Computed values

| compound | system | theory | remark | activation barrier (from the adsorbed state) [eV] | transition-state energy (relative to the separated reactants) [eV] | reverse barrier (from the adsorbed products) [eV] |
|---|---|---|---|---|---|---|
| amorphous SiO2 with 4.1 OH per nm² | reaction (O)2GaMe* + H2O → (O)2Ga(OH)* + CH4 (co-reactant's ligand exchange; following O-H* + GaMe3 → O-GaMe2* + CH4 and then O-H* + O-GaMe2* → (O)2GaMe* + CH4; the grafted Ga is bonded to two O of the surface), 1.45 nm² cell | rev-vdW-DF2//r²SCAN+rVV10 | r2SCAN+rVV10 missed its lab check on barriers; one patch of a glass that a learned potential made | 1.67 | 0.68 | 1.35 |